First-principles data

Within HSE06 hybrid DFT, the (010) facet of orthorhombic NbAgRb$_{2}$S$_{4}$ (space group Fddd, orthorhombic) (13.5 Å film) is found to have a CBM depth below vacuum of 2.76 eV.
Within DFT (PBEsol), the point defect N$_{i}^{×}$ in tetragonal In$_{4}$NAs$_{3}$ (space group P-4m2, tetragonal) (32-atom cell, from the pure elements) (remark: doubtful) is found to have a defect formation energy of 0.56 eV.
Within HISS, the point defect Cl$_{i}^{×}$ in haydeeite (MgH$_{6}$Cu$_{3}$O$_{6}$Cl$_{2}$) (36-atom cell) is found to have a computed gap between the highest occupied and lowest unoccupied levels of 0.000 eV, a total spin magnetic moment of the cell of 5 μ_B and a largest local magnetic moment (spin contribution) of 0.749 μ_B.
Within PET-OMAD-S (machine-learned potential), tetragonal AlRh$_{5}$Ti$_{4}$ (space group P4/mmm, tetragonal) is found to have an average volume per atom of 14.2 Å3/atom.
Within r2SCAN meta-GGA, the (010) surface of BaCu2Ga5 (space group Immm) (10.6 Å film) is found to have a work function φ of 3.98 eV.
The point defect Sn$_{Hf}$ (site 3 of 5) in monoclinic InHf$_{4}$N (space group P2/m, monoclinic) (12.5% Sn) was studied in DFT (PBEsol) (remark: doubtful: the average over energy may be far from the value at the Fermi level itself, and can even change the other way), where its electronic density of states near the Fermi level (within about 0.4 eV) equals 0.564 states/eV per atom.
The point defect Mn$_{Zr}$ in tetragonal AlZr$_{2}$Sc (space group P4/mmm, tetragonal) (1 in 16) was studied in HSE06 hybrid DFT, where its electronic density of states near the Fermi level (within about 0.4 eV) equals 0.632 states/eV per atom, its spin polarisation near the Fermi level equals 1.28 % and its largest local magnetic moment (spin contribution) equals 4.387 μ_B.
The (110) surface of HfAlC2 (space group P4/mmm) (13.5 Å film) was studied in HSE06 hybrid DFT, where its work function φ equals 4.48 eV.
The (10-10) facet of hexagonal Al$_{3}$CuTi$_{2}$ (space group P6$_{3}$/mmc, hexagonal) (13.3 Å film) was studied in DFT-LDA (remark: doubtful: it includes the strain energy of another functional's geometry), where its surface energy per unit area equals 1.97 J m⁻².
cubic SrBaSi (space group F-43m, cubic) was studied in N12-SX, where its computed minimum direct energy gap equals 0.496 eV.
Within DFT (PBEsol), a film, in (110) orientation, of cadmium oxide (CdO) (about 11 Å thick) is found to have an a-axis length of 4.695 angstrom, a unit-cell edge length b of 10.76 angstrom, an average nearest-neighbor distance ⟨d$_{NN}$⟩ of 2.197 angstrom and a thickness between the outermost atoms of 8.602 angstrom.
triclinic GaZn$_{7}$Ag$_{3}$Sr$_{3}$ (space group P1, triclinic) (far pair) was studied in r2SCAN meta-GGA, where its a-axis length equals 8.586 angstrom, its unit-cell edge length b equals 8.535 angstrom, its c-axis lattice parameter equals 9.003 angstrom and its minimum Ga–Ga separation equals 4.363 angstrom.
Sc substituting for Hf in HfIrCu4 (space group F-43m) (1 in 4) was studied in BEEF-vdW, where its substitution energy equals 0.18 eV.
Within DFT (PBEsol), the (110) facet of cubic BiIrSc (space group F-43m, cubic) (11.3 Å film) is found to have a work function φ of 4.01 eV.
The point defect H$_{i}^{×}$ in trigonal Zr$_{2}$N (space group P-3m1, trigonal) (27-atom cell) was studied in HSE06 hybrid DFT, where its electronic density of states near the Fermi level (within about 0.4 eV) equals 0.541 states/eV per atom.
The (100) surface of Sr2CoOsO6 (space group I4/m) (8.2 Å film) was studied in DFT (PBEsol) (remark: doubtful), where its electronic density of states near the Fermi level (within about 0.2 eV) equals 0.594 states/eV per atom, its spin polarisation near the Fermi level equals -40.08 % and its largest local magnetic moment (spin contribution) equals 2.333 μ_B.
Within DFT (PBEsol), cubic Mn$_{3}$Ge (space group Fm-3m, cubic) (remark: doubtful) is found to have a total magnetic moment per atom of 0.26 μ_B/atom. As measured, Mn3Ge (D0_22, I4/mmm) has a saturation moment per atom of 0.23 μB (298 K, composition Mn3.4Ge).
monoclinic ZnAgNiLa$_{2}$ (space group P2$_{1}$/m, monoclinic) was studied in HSE06 hybrid DFT, where its computed band gap equals 0.00 eV.
The (10-10) facet of trigonal In$_{6}$NiMgSr$_{2}$ (space group P-3m1, trigonal) (17.9 Å film) was studied in DFT (PBEsol) (remark: doubtful), where its electronic density of states near the Fermi level (within about 0.2 eV) equals 0.546 states/eV per atom.
Within HSEsol, Ga3AlB4N8 (space group P3m1) is found to have a computed widest DOS gap near the Fermi level E$_{F}$ of 4.522 eV and a computed gap between the highest occupied and lowest unoccupied levels of 4.522 eV.
Within DSH, trigonal GaIn$_{2}$Se$_{2}$S (space group P3m1, trigonal) is found to have a computed widest DOS gap near the Fermi level E$_{F}$ of 1.732 eV and a computed gap between the highest occupied and lowest unoccupied levels of 1.732 eV.
Within r²SCAN+D3(BJ), a two-dimensional structure of monoclinic V$_{2}$MgCl$_{6}$ (space group C2/m, monoclinic) (2 layers) (remark: not the ground state) is found to have an average nearest-neighbor distance ⟨d$_{NN}$⟩ of 2.486 angstrom, a thickness between the outermost atoms of 8.532 angstrom and an average spacing between adjacent layers of 5.780 angstrom.
Within MEAM (force field), monoclinic CoFe$_{4}$Mn$_{2}$ (space group C2, monoclinic) is found to have an average volume per atom of 11.8 Å3/atom.
Within DFT (PBEsol), monoclinic TiZr$_{2}$SiO$_{8}$ (space group Pm, monoclinic) (remark: doubtful: the cell and its end members may not have kept one structure) is found to have an enthalpy of mixing ΔH$_{mix}$ from the Pmn21 end members ZrTiO$_{4}$ and ZrSiO$_{4}$ of 0.827 meV atom⁻¹.
Within PET-OMAD-S (machine-learned potential), orthorhombic WTiGe$_{2}$Si$_{2}$ (space group F222, orthorhombic) is found to have an average volume per atom of 14.3 Å3/atom.
The point defect Sr$_{La}$ in orthorhombic SnGa$_{3}$Zn$_{4}$La$_{2}$ (space group C222, orthorhombic) (1 in 6) was studied in SOGGA, where its electronic density of states near the Fermi level (within about 0.4 eV) equals 0.301 states/eV per atom.
C substituting for N (next to 1 Al and 3 Ga) in GaAlN2 (space group R3m) (1 in 16) was studied in PBEsol+D3, where its computed widest DOS gap near the Fermi level E$_{F}$ equals 2.090 eV and its computed gap between the highest occupied and lowest unoccupied levels equals 0.000 eV.
The (11-20) surface of ScMoC2 (space group P63/mmc) (7.8 Å film) was studied in HSE06 hybrid DFT, where its electronic density of states near the Fermi level (within about 0.2 eV) equals 0.355 states/eV per atom.
Within PET-OMat-S (machine-learned potential), cubic Fe$_{2}$MnGe (space group F-43m, cubic) is found to have a bulk modulus B$_{0}$ of 75 GPa.
The point defect Si$_{Bi}$ (site 2 of 2) in rhombohedral Bi$_{2}$IrLiO$_{6}$ (space group R3, rhombohedral) (1 in 6) was studied in r²SCAN+SOC, where its electronic density of states near the Fermi level (within about 0.4 eV) equals 0.348 states/eV per atom.
orthorhombic Cu$_{3}$SrBaO$_{5}$ (space group Amm2, orthorhombic) was studied in DFT (PBEsol), where its electronic density of states near the Fermi level (within about 0.4 eV) equals 0.277 states/eV per atom and its enthalpy of mixing ΔH$_{mix}$ from the Cmmm end members Sr$_{2}$Cu$_{3}$O$_{5}$ and Ba$_{2}$Cu$_{3}$O$_{5}$ equals 14.55 meV atom⁻¹.
Au3O4 (space group P21/c) was studied in HSE06 hybrid DFT, where its electronic density of states near the Fermi level (within about 0.4 eV) equals 0.293 states/eV per atom.